DFT results

[r2SCAN+rVV10] glassy CaMgSi2O6, reaction Ca-O + H2O → Ca-OH + H-O of one molecule with one Ca-O bond, at one 2.56 Å bond picked as typical, with the attacked Ca bonded to 7 O, and the leaving O to 1 Si, 1 Mg and 2 Ca at angles of 92°, 93° and 96° to the bond, in the product (remark: a learned potential made the glass; other bonds change too; the molecule falls apart with no barrier): Bader charge of the attacked Ca = 1.62 e, Bader charge of the leaving O = -1.52 e, Bader charge of the molecule's O = -1.43 e, Bader charge of the transferred H = 0.65 e